First-principles data

| Compound | Space group | System | Method | Remark | Result |
|---|---|---|---|---|---|
| gaseous HONO | - | name: nitrous acid | B2GP-PLYP-D3(BJ)//ωB97X-D3(BJ) | - | vertical IE 11.64 eV; adiabatic ionization energy 10.77 eV; adiabatic electron affinity 0.40 eV |
| appearance of F⁺ from gaseous AgF2 under electron impact (co-products: AgF + 2 e⁻) | - | - | CCSD(T)//ωB97X-D3(BJ) | not checked against measurements | 0 K thermochemical limit for the reaction 19.24 eV |
| L12 ZrIr3 | Pm-3m | - | LAK | not checked against measurements | product of bulk resistivity and electron mean free path, ρ₀λ, for constant mean free path 8.73 ×10⁻¹⁶ Ω m² |
| reaction AlCl* + H* → Al* + HCl* on Al-terminated γ-TiAl(110) | - | - | harmonic transition-state theory on r2SCAN+rVV10//rev-vdW-DF2 | the same calculation in rev-vdW-DF2 missed its lab check on barriers; the slab's lower magnetic state isn't used | log10 of the forward rate constant in s⁻¹ at 200 °C, per site at unit coverages -16.7; log10 of the forward rate constant in s⁻¹ at 300 °C, per site at unit coverages -11.4; log10 of the forward rate constant in s⁻¹ at 400 °C, per site at unit coverages -7.7; log10 of the reverse rate constant in s⁻¹ at 300 °C, per site at unit coverages 11.3 |